near-interfacial V_Ge center in a SiO2-on-Ge(001) stack, 2.0 Å on the Ge side of interface 1, site bonded to 4 Ge atoms by TASK (remark: one site in one model; a metastable level in HSE06; not converged with the cell's size; the same calculation in HSE06 missed its lab check) → thermodynamic charge-state transition energy (-1/-2) from the top of the germanium valence band 0.15 eV
normal Ge–Ge bond carrying an added O atom close to the Ge(001)/GeO2 interface, d_int = 1.1 Å (in Ge, from interface #1) by TASK (remark: one site in one model; one charge is only metastable; the same calculation in HSE06 missed its lab check) → thermodynamic charge-state transition energy (0/-2) from the top of the germanium valence band 1.28 eV